Nb3Ir2SnO (space group Fd-3m) by DFT-r2SCAN => net magnetization 0.00 μB per atom
LuSiO2(BO3) (space group P21/c) by DFT-r2SCAN => net magnetization 0.00 μB per atom